Calculated properties

Within PBEsol, HfZrMoAu intermetallic (space group #216) is found to have an elastic Debye temperature of 263.6 K.
Zr2NbPd intermetallic (space group #123) was studied in PBEsol, where its elastic Debye temperature equals 288.1 K.
BeHgGe2P4 (space group #82) was studied in HSE06, where its elastic Debye temperature equals 402.7 K.
ordered GaP0.5As0.25Sb0.25 (space group #25) was studied in PET-MAD-S 1.6+D3(BJ) (machine-learned potential), where its elastic Debye temperature equals 339.1 K.
Within rVV10, Mg2PbSiP4 (space group #82) is found to have an elastic Debye temperature of 322.8 K.
CdInPSe (space group #160) was studied in PBEsol, where its elastic Debye temperature equals 234.8 K.
potassium magnesium silver telluride (KMgAgTe2) (space group #119) was studied in PBEsol, where its elastic Debye temperature equals 147.3 K.
Within SOGGA, barium cadmium oxide (Ba3CdO4) (space group #65) is found to have an elastic Debye temperature of 251.5 K.
Within PBEsol, Hf4CN (space group Cmmm) is found to have an elastic Debye temperature of 375.8 K.
potassium scandium indium bromide (KScIn2Br6) (space group #146) was studied in PBEsol, where its elastic Debye temperature equals 93.03 K.
MgPb3Sn2Te6 (space group P3m1) was studied in PBEsol, where its elastic Debye temperature equals 198.2 K.
Within PET-OMat-S (machine-learned potential), Cd4S3Te (space group Pmn21) is found to have an elastic Debye temperature of 198.4 K.
Within r2SCAN, In3BN2P2 (space group #115) is found to have an elastic Debye temperature of 406.4 K.
potassium indium bismuth iodide (K2InBiI6) (space group #146) was studied in PBEsol, where its elastic Debye temperature equals 93.29 K.
ordered Ga0.25In0.75As0.5P0.25Sb0.25 (space group #8) was studied in LDA, where its elastic Debye temperature equals 257.3 K.
ordered Sc0.4In0.2Ga0.4N (space group #12) was studied in PET-MAD-S 1.6 (machine-learned potential), where its elastic Debye temperature equals 648.4 K.